Simulation summary

1. monoclinic Cs2Ti4O9 (cesium titanium oxide) in C2/m: r2SCAN+rVV10 density ρ 4.52 g/cc, energy above the convex hull of competing phases -15 meV/atom, cohesive energy (E_coh) 6.28 eV atom⁻¹